Relaxed structures from a DFT study of W on Fe's site in Fe (Im-3m)

They can include metastable forms and reference structures, such as a clean host or a free molecule. Learned potentials proposed many of the starting structures, and made any amorphous part.

A periodic cell (Fe127W, net moment 282.2 μB), relaxed in RPBE:
128
Lattice="0 11.4422 0 11.4422 0 0 0 0 -11.4422" pbc="T T T"
Fe 4.294 1.432 -10.015
Fe 7.15 1.432 -10.015
Fe 1.454 1.453 -10.037
Fe 9.99 1.453 -10.037
Fe 1.432 4.293 -10.015
Fe 4.295 4.295 -10.016
Fe 7.148 4.295 -10.016
Fe 10.011 4.293 -10.015
Fe 1.432 7.149 -10.015
Fe 4.295 7.148 -10.016
Fe 7.148 7.148 -10.016
Fe 10.011 7.15 -10.015
Fe 1.454 9.99 -10.037
Fe 4.294 10.011 -10.015
Fe 7.15 10.011 -10.015
Fe 9.99 9.99 -10.036
W 0.001 0.001 -8.583
Fe 2.871 0 -8.584
Fe 5.722 0 -8.584
Fe 8.573 0 -8.584
Fe 0.001 2.87 -8.583
Fe 2.868 2.868 -8.584
Fe 5.722 2.863 -8.584
Fe 8.575 2.868 -8.583
Fe 0.001 5.721 -8.583
Fe 2.863 5.721 -8.584
Fe 5.722 5.721 -8.584
Fe 8.58 5.721 -8.583
Fe 0.001 8.573 -8.584
Fe 2.868 8.575 -8.584
Fe 5.722 8.58 -8.584
Fe 8.575 8.575 -8.584
Fe 4.294 1.432 -7.152
Fe 7.15 1.432 -7.152
Fe 1.432 4.293 -7.152
Fe 4.295 4.295 -7.151
Fe 7.148 4.295 -7.151
Fe 10.011 4.293 -7.152
Fe 1.432 7.15 -7.152
Fe 4.295 7.148 -7.151
Fe 7.148 7.148 -7.151
Fe 10.011 7.149 -7.152
Fe 4.294 10.011 -7.152
Fe 7.15 10.011 -7.152
Fe 1.454 1.453 -7.13
Fe 9.99 1.453 -7.13
Fe 1.454 9.989 -7.131
Fe 9.99 9.99 -7.131
Fe 0.001 0 -5.714
Fe 2.868 0 -5.716
Fe 5.722 0 -5.721
Fe 8.575 0 -5.716
Fe 0.001 2.868 -5.716
Fe 2.871 2.871 -5.713
Fe 5.722 2.863 -5.72
Fe 8.572 2.871 -5.713
Fe 0.001 5.721 -5.72
Fe 2.864 5.721 -5.72
Fe 5.722 5.721 -5.722
Fe 8.58 5.721 -5.72
Fe 0.001 8.575 -5.716
Fe 2.872 8.572 -5.713
Fe 5.722 8.579 -5.721
Fe 8.572 8.572 -5.713
Fe 1.432 1.432 -4.29
Fe 4.295 1.433 -4.289
Fe 7.148 1.433 -4.289
Fe 10.011 1.432 -4.29
Fe 1.433 4.295 -4.289
Fe 4.298 4.298 -4.286
Fe 7.145 4.298 -4.286
Fe 10.011 4.295 -4.289
Fe 1.433 7.148 -4.289
Fe 4.298 7.145 -4.286
Fe 7.145 7.145 -4.286
Fe 10.011 7.148 -4.289
Fe 1.432 10.011 -4.29
Fe 4.295 10.01 -4.289
Fe 7.148 10.01 -4.289
Fe 10.011 10.011 -4.291
Fe 0.001 0 -2.863
Fe 2.864 0 -2.863
Fe 5.722 0 -2.862
Fe 8.58 0 -2.863
Fe 0.001 2.863 -2.862
Fe 2.864 2.863 -2.862
Fe 5.722 2.862 -2.862
Fe 8.58 2.863 -2.862
Fe 0.001 5.721 -2.862
Fe 2.862 5.721 -2.862
Fe 5.722 5.721 -2.862
Fe 8.582 5.721 -2.862
Fe 0.001 8.58 -2.862
Fe 2.864 8.579 -2.862
Fe 5.722 8.581 -2.862
Fe 8.58 8.58 -2.862
Fe 1.432 1.432 -1.435
Fe 4.295 1.433 -1.436
Fe 7.148 1.433 -1.436
Fe 10.011 1.432 -1.434
Fe 1.433 4.295 -1.436
Fe 4.298 4.298 -1.439
Fe 7.145 4.298 -1.439
Fe 10.01 4.295 -1.436
Fe 1.433 7.148 -1.436
Fe 4.298 7.145 -1.439
Fe 7.145 7.145 -1.439
Fe 10.011 7.148 -1.436
Fe 1.432 10.011 -1.435
Fe 4.295 10.01 -1.436
Fe 7.148 10.01 -1.436
Fe 10.011 10.011 -1.434
Fe 0 0 -0.011
Fe 2.868 0 -0.009
Fe 5.722 0 -0.004
Fe 8.575 0 -0.009
Fe 0.001 2.868 -0.009
Fe 2.871 2.871 -0.012
Fe 5.722 2.863 -0.004
Fe 8.572 2.871 -0.012
Fe 0.001 5.721 -0.004
Fe 2.864 5.721 -0.004
Fe 5.722 5.721 -0.002
Fe 8.58 5.722 -0.004
Fe 0.001 8.575 -0.009
Fe 2.872 8.572 -0.012
Fe 5.722 8.58 -0.004
Fe 8.572 8.572 -0.012

A periodic cell (Fe127W, net moment 282.3 μB), relaxed in RPBE:
128
Lattice="0 11.4422 0 11.4422 0 0 0 0 -11.4422" pbc="T T T"
Fe 4.293 1.431 -10.013
Fe 7.149 1.431 -10.013
Fe 1.453 1.453 -10.034
Fe 9.989 1.453 -10.034
Fe 1.431 4.293 -10.013
Fe 4.294 4.294 -10.014
Fe 7.148 4.294 -10.014
Fe 10.011 4.293 -10.013
Fe 1.431 7.149 -10.013
Fe 4.294 7.148 -10.014
Fe 7.148 7.148 -10.014
Fe 10.011 7.149 -10.013
Fe 1.453 9.989 -10.034
Fe 4.293 10.011 -10.013
Fe 7.149 10.011 -10.013
Fe 9.989 9.989 -10.034
W 0 0 -8.582
Fe 2.869 0 -8.582
Fe 5.721 0 -8.582
Fe 8.573 0 -8.582
Fe 0 2.869 -8.582
Fe 2.867 2.867 -8.582
Fe 5.721 2.863 -8.582
Fe 8.575 2.867 -8.582
Fe 0 5.721 -8.582
Fe 2.863 5.721 -8.582
Fe 5.721 5.721 -8.582
Fe 8.58 5.721 -8.582
Fe 0 8.573 -8.582
Fe 2.867 8.575 -8.582
Fe 5.721 8.58 -8.582
Fe 8.575 8.575 -8.582
Fe 4.293 1.431 -7.15
Fe 7.149 1.431 -7.15
Fe 1.431 4.293 -7.15
Fe 10.011 4.293 -7.15
Fe 1.431 7.149 -7.15
Fe 10.011 7.149 -7.15
Fe 4.293 10.011 -7.15
Fe 7.149 10.011 -7.15
Fe 1.453 1.453 -7.129
Fe 9.989 1.453 -7.129
Fe 4.294 4.294 -7.15
Fe 7.148 4.294 -7.15
Fe 4.294 7.148 -7.15
Fe 7.148 7.148 -7.15
Fe 1.453 9.989 -7.129
Fe 9.989 9.989 -7.129
Fe 0 0 -5.712
Fe 2.867 0 -5.714
Fe 5.721 0 -5.719
Fe 8.575 0 -5.714
Fe 0 2.867 -5.714
Fe 2.871 2.871 -5.711
Fe 5.721 2.863 -5.719
Fe 8.572 2.871 -5.711
Fe 0 5.721 -5.719
Fe 2.863 5.721 -5.719
Fe 5.721 5.721 -5.721
Fe 8.579 5.721 -5.719
Fe 0 8.575 -5.714
Fe 2.871 8.572 -5.711
Fe 5.721 8.579 -5.719
Fe 8.572 8.572 -5.711
Fe 1.431 1.431 -4.289
Fe 4.294 1.432 -4.287
Fe 7.148 1.432 -4.287
Fe 10.011 1.431 -4.289
Fe 1.432 4.294 -4.287
Fe 4.298 4.298 -4.283
Fe 7.144 4.298 -4.283
Fe 10.01 4.294 -4.287
Fe 1.432 7.148 -4.287
Fe 4.298 7.144 -4.283
Fe 7.144 7.144 -4.283
Fe 10.01 7.148 -4.287
Fe 1.431 10.011 -4.289
Fe 4.294 10.01 -4.287
Fe 7.148 10.01 -4.287
Fe 10.011 10.011 -4.289
Fe 0 0 -2.861
Fe 2.863 0 -2.861
Fe 5.721 0 -2.861
Fe 8.58 0 -2.861
Fe 0 2.863 -2.861
Fe 2.863 2.863 -2.861
Fe 5.721 2.86 -2.861
Fe 8.579 2.863 -2.861
Fe 0 5.721 -2.861
Fe 2.86 5.721 -2.861
Fe 5.721 5.721 -2.861
Fe 8.582 5.721 -2.861
Fe 0 8.58 -2.861
Fe 2.863 8.579 -2.861
Fe 5.721 8.582 -2.861
Fe 8.579 8.579 -2.861
Fe 1.431 1.431 -1.432
Fe 4.294 1.432 -1.434
Fe 7.148 1.432 -1.434
Fe 10.011 1.431 -1.432
Fe 1.432 4.294 -1.434
Fe 4.298 4.298 -1.438
Fe 7.144 4.298 -1.438
Fe 10.01 4.294 -1.434
Fe 1.432 7.148 -1.434
Fe 4.298 7.144 -1.438
Fe 7.144 7.144 -1.438
Fe 10.01 7.148 -1.434
Fe 1.431 10.011 -1.432
Fe 4.294 10.01 -1.434
Fe 7.148 10.01 -1.434
Fe 10.011 10.011 -1.432
Fe 0 0 -0.009
Fe 2.867 0 -0.007
Fe 5.721 0 -0.002
Fe 8.575 0 -0.007
Fe 0 2.867 -0.007
Fe 2.871 2.871 -0.01
Fe 5.721 2.863 -0.002
Fe 8.572 2.871 -0.01
Fe 0 5.721 -0.002
Fe 2.863 5.721 -0.002
Fe 5.721 5.721 0
Fe 8.579 5.721 -0.002
Fe 0 8.575 -0.007
Fe 2.871 8.572 -0.01
Fe 5.721 8.579 -0.002
Fe 8.572 8.572 -0.01

A periodic cell (Fe127W, net moment 265.4 μB), relaxed in PBEsol:
128
Lattice="0 11.1466 0 11.1466 0 0 0 0 -11.1466" pbc="T T T"
Fe 1.42 1.42 -9.78
Fe 4.182 1.396 -9.755
Fe 6.964 1.396 -9.755
Fe 9.726 1.42 -9.78
Fe 1.396 4.182 -9.755
Fe 4.184 4.184 -9.756
Fe 6.963 4.184 -9.756
Fe 9.751 4.182 -9.755
Fe 1.396 6.964 -9.755
Fe 4.184 6.963 -9.756
Fe 6.963 6.963 -9.756
Fe 9.751 6.964 -9.755
Fe 1.42 9.726 -9.78
Fe 9.726 9.726 -9.78
Fe 4.182 9.751 -9.755
Fe 6.964 9.751 -9.755
W 0 0 -8.36
Fe 2.8 0 -8.36
Fe 5.573 0 -8.36
Fe 8.346 0 -8.36
Fe 0 2.8 -8.36
Fe 2.796 2.796 -8.36
Fe 5.573 2.789 -8.36
Fe 8.351 2.796 -8.36
Fe 0 5.573 -8.36
Fe 2.789 5.573 -8.36
Fe 5.573 5.573 -8.36
Fe 8.358 5.573 -8.36
Fe 0 8.346 -8.36
Fe 2.796 8.351 -8.36
Fe 5.573 8.358 -8.36
Fe 8.351 8.351 -8.36
Fe 4.182 1.396 -6.964
Fe 6.964 1.396 -6.964
Fe 1.396 4.182 -6.964
Fe 4.184 4.184 -6.964
Fe 6.963 4.184 -6.964
Fe 9.751 4.182 -6.964
Fe 1.396 6.964 -6.964
Fe 4.184 6.963 -6.964
Fe 6.963 6.963 -6.964
Fe 9.751 6.964 -6.964
Fe 4.182 9.751 -6.964
Fe 6.964 9.751 -6.964
Fe 1.42 1.42 -6.94
Fe 9.726 1.42 -6.94
Fe 1.42 9.726 -6.94
Fe 9.726 9.726 -6.94
Fe 0 0 -5.56
Fe 2.796 0 -5.564
Fe 5.573 0 -5.571
Fe 8.351 0 -5.564
Fe 0 2.796 -5.564
Fe 2.799 2.799 -5.561
Fe 5.573 2.79 -5.57
Fe 8.347 2.799 -5.561
Fe 0 5.573 -5.571
Fe 2.79 5.573 -5.57
Fe 5.573 5.573 -5.573
Fe 8.357 5.573 -5.57
Fe 2.799 8.347 -5.561
Fe 8.347 8.347 -5.561
Fe 0 8.351 -5.564
Fe 5.573 8.357 -5.57
Fe 1.396 1.396 -4.178
Fe 4.184 1.396 -4.176
Fe 6.963 1.396 -4.176
Fe 9.751 1.396 -4.178
Fe 1.396 4.184 -4.176
Fe 4.187 4.187 -4.173
Fe 6.959 4.187 -4.173
Fe 9.751 4.184 -4.176
Fe 1.396 6.963 -4.176
Fe 4.187 6.959 -4.173
Fe 6.959 6.959 -4.173
Fe 9.751 6.963 -4.176
Fe 1.396 9.751 -4.178
Fe 4.184 9.751 -4.176
Fe 6.963 9.751 -4.176
Fe 9.751 9.751 -4.178
Fe 0 0 -2.787
Fe 2.789 0 -2.787
Fe 5.573 0 -2.787
Fe 8.358 0 -2.787
Fe 0 2.789 -2.787
Fe 2.79 2.79 -2.787
Fe 5.573 2.787 -2.787
Fe 8.357 2.79 -2.787
Fe 0 5.573 -2.787
Fe 2.787 5.573 -2.787
Fe 5.573 5.573 -2.787
Fe 8.359 5.573 -2.787
Fe 0 8.358 -2.787
Fe 2.79 8.357 -2.787
Fe 5.573 8.359 -2.787
Fe 8.357 8.357 -2.787
Fe 1.396 1.396 -1.396
Fe 4.184 1.396 -1.397
Fe 6.963 1.396 -1.397
Fe 9.751 1.396 -1.396
Fe 1.396 4.184 -1.397
Fe 4.187 4.187 -1.401
Fe 6.959 4.187 -1.401
Fe 9.751 4.184 -1.397
Fe 1.396 6.963 -1.397
Fe 4.187 6.959 -1.401
Fe 6.959 6.959 -1.401
Fe 9.751 6.963 -1.397
Fe 1.396 9.751 -1.396
Fe 4.184 9.751 -1.397
Fe 6.963 9.751 -1.397
Fe 9.751 9.751 -1.396
Fe 0 0 -0.014
Fe 2.796 0 -0.009
Fe 5.573 0 -0.002
Fe 8.351 0 -0.009
Fe 0 2.796 -0.009
Fe 2.799 2.799 -0.012
Fe 5.573 2.79 -0.003
Fe 8.347 2.799 -0.012
Fe 0 5.573 -0.002
Fe 2.79 5.573 -0.003
Fe 5.573 5.573 -0.001
Fe 8.357 5.573 -0.003
Fe 2.799 8.347 -0.012
Fe 8.347 8.347 -0.012
Fe 0 8.351 -0.009
Fe 5.573 8.357 -0.003
